Ba8BiP4 in C2/m / r2SCAN+rVV10 / bulk/shear modulus ratio 2.60
CaCu2Ga2 in P4/nmm / r²SCAN / bulk/shear modulus ratio 3.35
Ir3SrZn2 in P6/mmm / r²SCAN / bulk/shear modulus ratio 4.81
Cu2Ga2Sr in P4/nmm / r²SCAN (remark: metallic, and in good metals electrons carry most of the heat) / bulk/shear modulus ratio 2.93 / longitudinal sound velocity 4.01 km/s / vt 1.94 km/s / Debye velocity 2.18 km/s / TD 244 K / minimal lattice thermal conductivity (k_min) 0.62 W/mK
La2MnPd3Sn4 in P-4m2 / r²SCAN (remark: metallic, and in good metals electrons carry most of the heat) / bulk/shear modulus ratio 5.04 / vt 1.49 km/s / Debye velocity 1.69 km/s / TD 177 K / minimal lattice thermal conductivity (k_min) 0.46 W/mK
AsCaCoO5 in P212121 / r2SCAN+U / bulk/shear modulus ratio 1.63 / longitudinal sound velocity 5.92 km/s / vt 3.44 km/s / Debye velocity 3.82 km/s / TD 493 K / minimal lattice thermal conductivity (k_min) 1.3 W/mK
Co3MoTi4 in P4/mmm / r²SCAN / bulk/shear modulus ratio 2.23
La2Pd4SiSn3 in P-4m2 / r²SCAN (remark: metallic, and in good metals electrons carry most of the heat) / bulk/shear modulus ratio 6.09 / vt 1.44 km/s / Debye velocity 1.63 km/s / TD 174 K / minimal lattice thermal conductivity (k_min) 0.49 W/mK
La2NiSb4 in P-4m2 / r2SCAN+rVV10 / bulk/shear modulus ratio 2.75 / vt 1.90 km/s / Debye velocity 2.13 km/s / TD 211 K
B2GaNi8 in C2/m / r²SCAN (remark: metallic, and in good metals electrons carry most of the heat) / bulk/shear modulus ratio 3.87 / longitudinal sound velocity 5.91 km/s / vt 2.59 km/s / Debye velocity 2.93 km/s / TD 405 K / minimal lattice thermal conductivity (k_min) 1.3 W/mK
IrMoV14 in P4/mmm / r²SCAN / bulk/shear modulus ratio 3.75
MnNi3S4 in P-43m / r²SCAN / bulk/shear modulus ratio 1.55 / longitudinal sound velocity 4.48 km/s
MnV5W4 in P4/mmm / r²SCAN / bulk/shear modulus ratio 3.00
CMn2 in P-31m / r²SCAN / bulk/shear modulus ratio 2.40 / longitudinal sound velocity 6.27 km/s / vt 3.24 km/s / Debye velocity 3.63 km/s